| formula | space group | case | method | result |
|---|---|---|---|---|
| wurtzite AlN | P63mc | Ge on Al's site next to Zr on Al's site, charge -1, spin 1/2, about Cs symmetry | PBEsol on HSE06 geometries | total aluminum spin population 0.17 electrons; total germanium spin population 0.13 electrons; total nitrogen spin population 0.27 electrons; total zirconium spin population 0.43 electrons |
| sapphire (Al₂O₃) | - | Co-on-Al substitution, q = -1, S = 3/2, approximately C3 symmetry | r2SCAN on HSE06 geometries | total aluminum spin population 0.01 electrons; total cobalt spin population 2.65 electrons; total oxygen spin population 0.34 electrons |